Computed values

PtIrP3S in P21, No. 4 by DFT (r2SCAN) -> magnetic moment per atom 0.00 μB/atom
Ga3Ag in P4/mmm, No. 123 by r2SCAN+rVV10 -> magnetic moment per atom 0.00 μB/atom
LaAsS in Pnma, No. 62 by r2SCAN+D4 -> magnetic moment per atom 0.00 μB/atom
Pt2Ta in Immm, No. 71 by DFT (r2SCAN) -> magnetic moment per atom 0.00 μB/atom
AlGaAg2Se4 in I-4, No. 82 by DFT (r2SCAN) -> magnetic moment per atom 0.00 μB/atom
Bi2Sb2Te3 in R-3m, No. 166 by r2SCAN+D4 -> magnetic moment per atom 0.00 μB/atom
Hf2PbBaSe2S4 in Pmn21, No. 31 by HSEsol -> magnetic moment per atom 0.00 μB/atom
Li3BC2 in Cm, No. 8 by vdW-DF-cx -> magnetic moment per atom 0.00 μB/atom
1T-SiTe2 in P-3m1 by rev-vdW-DF2 -> magnetic moment per atom 0.00 μB/atom
C40 TaSi2 by r2SCAN+rVV10 -> magnetic moment per atom 0.00 μB/atom
KNbO2F in P4/mmm by DFT (r2SCAN) -> magnetic moment per atom 0.00 μB/atom
Mo9Si7 in I-42m, No. 121 by DFT (r2SCAN) -> magnetic moment per atom 0.00 μB/atom
Nb3Sb2Te5 in I-43m, No. 217 by r2SCAN+rVV10 -> magnetic moment per atom 0.00 μB/atom
SiO2 in C2/m, No. 12 by DFT (r2SCAN) -> magnetic moment per atom 0.00 μB/atom
CuTlO in Cccm, No. 66 by r2SCAN+U -> magnetic moment per atom 0.00 μB/atom
Hg2Ag3AsI4 in I-4m2, No. 119 by DFT (r2SCAN) -> magnetic moment per atom 0.00 μB/atom